Simulation summary

When scheelite-type calcium molybdate in No. 88 ((001) plane strained biaxially by -1%) is calculated with HSE06+BSE, the binding energy of the first direct exciton is 1.349 eV, the energy of the lowest optically active exciton is 3.859 eV and the BSE refractive index at 589 nm is 2.112. When unstrained CaMoO4 (powellite, tetragonal, I41/a) is measured, the refractive index is 1.974 (at 589 nm).

We ran HSE06+BSE on rubidium aluminum molybdate in No. 164 and found that its binding energy of the first direct exciton is 2.365 eV, its energy of the lowest optically active exciton is 3.470 eV and its BSE refractive index at 589 nm is 1.848.

We ran HSE06+BSE on silver tin gallium fluoride (AgSnGaF6) in No. 143 and found that its binding energy of the first direct exciton is 2.407 eV, its energy of the lowest optically active exciton is 4.483 eV and its BSE refractive index at 589 nm is 1.858.

We ran HSE06+BSE on strontium gallium niobium oxide (Sr2GaNbO6) in No. 87 and found that its binding energy of the first direct exciton is 0.869 eV and its BSE refractive index at 589 nm is 2.204.

When BaB2GeO6 in R-3 (-0.75% uniaxial strain along [0001]) is calculated with HSE06+BSE, the binding energy of the first direct exciton is 1.010 eV and the BSE refractive index at 589 nm is 1.858.

When beryllium oxide in No. 87 is calculated with HSE06+BSE, the binding energy of the first direct exciton is 0.783 eV, the energy of the lowest optically active exciton is 7.577 eV and the BSE refractive index at 589 nm is 1.700. As measured, BeO (bromellite, P63mc) has a refractive index of 1.728 (single crystal, birefringent). As measured, BeO (wurtzite, P63mc) has an exciton binding energy of 175 meV.

We ran HSE06+BSE on AlB4N5 in No. 119 (10 GPa) and found that its binding energy of the first direct exciton is 0.381 eV and its BSE refractive index at 589 nm is 2.145.

We ran HSE06+BSE on AsO8PSrZr in No. 8 and found that its binding energy of the first direct exciton is 1.064 eV, its energy of the lowest optically active exciton is 4.625 eV and its BSE refractive index at 589 nm is 1.834.

We ran HSE06+BSE on CsLaSe2O8 in P-3m1 (remark: doubtful) and found that its binding energy of the first direct exciton is 2.479 eV, its energy of the lowest optically active exciton is 3.722 eV and its BSE refractive index at 589 nm is 1.694.

When GeClBr in Pnma is calculated with HSE06+BSE, the binding energy of the first direct exciton is 0.510 eV and the BSE refractive index at 589 nm is 2.543.

When Cl2H5N in No. 44 is calculated with HSE06+BSE, the binding energy of the first direct exciton is 1.191 eV, the energy of the lowest optically active exciton is 5.680 eV and the BSE refractive index at 589 nm is 1.685.

We ran HSE06+BSE on CsKTe in F-43m and found that its binding energy of the first direct exciton is 0.558 eV and its energy of the lowest optically active exciton is 2.370 eV.